DFT results

Q: What does r²SCAN+rVV10 give for Y4AsTe2Se (space group P2/m, no. 10)?
A: The interband part of Im ε(ω) at a photon energy of 3 eV is 4.2 and the interband part of Im ε(ω) at a photon energy of 5 eV is 9.2.

Q: What does r2SCAN meta-GGA give for SnRh6La12 (space group Im-3, no. 204)?
A: The interband part of Im ε(ω) at a photon energy of 3 eV is 13 and the interband part of Im ε(ω) at a photon energy of 5 eV is 7.4.

Q: What does r2SCAN meta-GGA give for SnIrZr6 (space group Pm-3, no. 200)?
A: The interband part of Im ε(ω) at a photon energy of 0.5 eV is 71, the interband part of Im ε(ω) at a photon energy of 0.75 eV is 55, the interband part of Im ε(ω) at a photon energy of 1 eV is 42, the interband part of Im ε(ω) at a photon energy of 1.25 eV is 39, the interband part of Im ε(ω) at a photon energy of 1.5 eV is 47 and the interband part of Im ε(ω) at a photon energy of 2 eV is 27.

Task: estimate the r2SCAN meta-GGA result for D023 Al3Hf.
Answer: interband part of Im ε(ω) at a photon energy of 3 eV 18 and interband part of Im ε(ω) at a photon energy of 5 eV 12

Q: What does r²SCAN+rVV10 give for Bi2SrBa2 (space group P4/mbm, no. 127)?
A: The interband part of Im ε(ω) at a photon energy of 3 eV is 13 and the interband part of Im ε(ω) at a photon energy of 5 eV is 5.9.

Q: What does r2SCAN meta-GGA give for Ga3InMg3 (space group C2/m, no. 12)?
A: The interband part of Im ε(ω) at a photon energy of 3 eV is 14 and the interband part of Im ε(ω) at a photon energy of 5 eV is 2.6.

Q: What does r2SCAN meta-GGA give for HoNi2P2 (space group I4/mmm)?
A: The interband part of Im ε(ω) at a photon energy of 0.5 eV is 14, the interband part of Im ε(ω) at a photon energy of 0.75 eV is 27, the interband part of Im ε(ω) at a photon energy of 1 eV is 30, the interband part of Im ε(ω) at a photon energy of 1.25 eV is 31, the interband part of Im ε(ω) at a photon energy of 1.5 eV is 19 and the interband part of Im ε(ω) at a photon energy of 2 eV is 13.

Q: What does r2SCAN meta-GGA give for Sn2AuMg4 (space group Cmmm, no. 65)?
A: The interband part of Im ε(ω) at a photon energy of 0.5 eV is 125, the interband part of Im ε(ω) at a photon energy of 0.75 eV is 74, the interband part of Im ε(ω) at a photon energy of 1 eV is 36, the interband part of Im ε(ω) at a photon energy of 1.25 eV is 21, the interband part of Im ε(ω) at a photon energy of 1.5 eV is 18 and the interband part of Im ε(ω) at a photon energy of 2 eV is 20.

Task: estimate the r2SCAN meta-GGA result for Ga3PtSr2 (space group P-6m2, no. 187).
Answer: interband part of Im ε(ω) at a photon energy of 3 eV 6.1 and interband part of Im ε(ω) at a photon energy of 5 eV 5.7

Q: What does r2SCAN meta-GGA give for Lu3HgN (space group Pm-3m)?
A: The interband part of Im ε(ω) at a photon energy of 0.5 eV is 22, the interband part of Im ε(ω) at a photon energy of 0.75 eV is 16, the interband part of Im ε(ω) at a photon energy of 1 eV is 13, the interband part of Im ε(ω) at a photon energy of 1.25 eV is 11, the interband part of Im ε(ω) at a photon energy of 1.5 eV is 10 and the interband part of Im ε(ω) at a photon energy of 2 eV is 21.

Task: estimate the r2SCAN meta-GGA result for Ga2Ni5Si (space group I4/mmm, no. 139).
Answer: interband part of Im ε(ω) at a photon energy of 3 eV 8.2 and interband part of Im ε(ω) at a photon energy of 5 eV 11

Q: What does r2SCAN meta-GGA give for Mg17Ba2 (space group R-3m, no. 166)?
A: The interband part of Im ε(ω) at a photon energy of 0.5 eV is 101, the interband part of Im ε(ω) at a photon energy of 0.75 eV is 56, the interband part of Im ε(ω) at a photon energy of 1 eV is 50, the interband part of Im ε(ω) at a photon energy of 1.25 eV is 43, the interband part of Im ε(ω) at a photon energy of 1.5 eV is 36 and the interband part of Im ε(ω) at a photon energy of 2 eV is 15.

Q: What does r²SCAN+rVV10 give for BiSr2Sb2 (space group Immm, no. 71)?
A: The interband part of Im ε(ω) at a photon energy of 0.5 eV is 7.2, the interband part of Im ε(ω) at a photon energy of 0.75 eV is 5.0, the interband part of Im ε(ω) at a photon energy of 1 eV is 7.3, the interband part of Im ε(ω) at a photon energy of 1.25 eV is 8.7, the interband part of Im ε(ω) at a photon energy of 1.5 eV is 11 and the interband part of Im ε(ω) at a photon energy of 2 eV is 12.

Task: estimate the r2SCAN meta-GGA result for Ba2Ag7Zn2 (space group C2/m).
Answer: interband part of Im ε(ω) at a photon energy of 3 eV 4.5 and interband part of Im ε(ω) at a photon energy of 5 eV 4.2

Task: estimate the r2SCAN meta-GGA result for Zn3CuRh2 (space group Cmmm, no. 65).
Answer: interband part of Im ε(ω) at a photon energy of 3 eV 11 and interband part of Im ε(ω) at a photon energy of 5 eV 8.7

Task: estimate the r2SCAN meta-GGA result for NbVMo2 (space group Pmma).
Answer: interband part of Im ε(ω) at a photon energy of 0.5 eV 85, interband part of Im ε(ω) at a photon energy of 0.75 eV 53, interband part of Im ε(ω) at a photon energy of 1 eV 37, interband part of Im ε(ω) at a photon energy of 1.25 eV 33, interband part of Im ε(ω) at a photon energy of 1.5 eV 30 and interband part of Im ε(ω) at a photon energy of 2 eV 26

Task: estimate the r2SCAN meta-GGA result for cubic perovskite Rh3YB.
Answer: interband part of Im ε(ω) at a photon energy of 3 eV 13 and interband part of Im ε(ω) at a photon energy of 5 eV 10

Q: What does r2SCAN meta-GGA give for MoNbTa4 (space group C2/m, no. 12)?
A: The interband part of Im ε(ω) at a photon energy of 0.5 eV is 69, the interband part of Im ε(ω) at a photon energy of 0.75 eV is 48, the interband part of Im ε(ω) at a photon energy of 1 eV is 25, the interband part of Im ε(ω) at a photon energy of 1.25 eV is 15, the interband part of Im ε(ω) at a photon energy of 1.5 eV is 13 and the interband part of Im ε(ω) at a photon energy of 2 eV is 15.

Q: What does r2SCAN meta-GGA give for ordered RhIn0.75Al0.25 (space group P4/mmm, no. 123)?
A: The interband part of Im ε(ω) at a photon energy of 3 eV is 11 and the interband part of Im ε(ω) at a photon energy of 5 eV is 6.3.

Task: estimate the r2SCAN meta-GGA result for Ga4AuPtY2 (space group Amm2, no. 38).
Answer: interband part of Im ε(ω) at a photon energy of 0.5 eV 29, interband part of Im ε(ω) at a photon energy of 0.75 eV 28, interband part of Im ε(ω) at a photon energy of 1 eV 21, interband part of Im ε(ω) at a photon energy of 1.25 eV 29, interband part of Im ε(ω) at a photon energy of 1.5 eV 33 and interband part of Im ε(ω) at a photon energy of 2 eV 23

Task: estimate the r2SCAN meta-GGA result for SnTi3N2 (space group P63/mmc, no. 194).
Answer: interband part of Im ε(ω) at a photon energy of 3 eV 10 and interband part of Im ε(ω) at a photon energy of 5 eV 9.5

Q: What does r2SCAN meta-GGA give for Hf4NbRh3 (space group Pmmm)?
A: The interband part of Im ε(ω) at a photon energy of 3 eV is 12 and the interband part of Im ε(ω) at a photon energy of 5 eV is 12.

Q: What does r2SCAN meta-GGA give for CuRh2Y4 (space group R-3m, no. 166)?
A: The interband part of Im ε(ω) at a photon energy of 0.5 eV is 47, the interband part of Im ε(ω) at a photon energy of 0.75 eV is 31, the interband part of Im ε(ω) at a photon energy of 1 eV is 24, the interband part of Im ε(ω) at a photon energy of 1.25 eV is 21, the interband part of Im ε(ω) at a photon energy of 1.5 eV is 19 and the interband part of Im ε(ω) at a photon energy of 2 eV is 12.

Task: estimate the r2SCAN meta-GGA result for Zn2AgMg6 (space group P-3m1, no. 164).
Answer: interband part of Im ε(ω) at a photon energy of 0.5 eV 90, interband part of Im ε(ω) at a photon energy of 0.75 eV 56, interband part of Im ε(ω) at a photon energy of 1 eV 96, interband part of Im ε(ω) at a photon energy of 1.25 eV 63, interband part of Im ε(ω) at a photon energy of 1.5 eV 33 and interband part of Im ε(ω) at a photon energy of 2 eV 18